r2SCAN gives Fe3Co2Ga (P4/mmm) a largest local moment of 3.05 Bohr magnetons, a saturation magnetic polarisation J_s of 1.88 T, an absolute value of the spin polarization at E_F of 7 % and an energy by which FM order is favored over the best competing order of 108 meV per magnetic atom.
r2SCAN gives ZnGeN2 (zinc germanium nitride) (P-4m2) a D_calc of 6.11 g/cm3, a signed distance to the hull of all other phases (positive above) of 50 meV per atom and a cohesive energy of 4.02 eV atom⁻¹.
HSEsol gives Ruddlesden-Popper barium orthostannate (I4/mmm) a calculated E_gap of 4.60 eV.
r2SCAN predicts that KBaGeSi3 (P21) has a formation enthalpy of -0.20 eV atom⁻¹.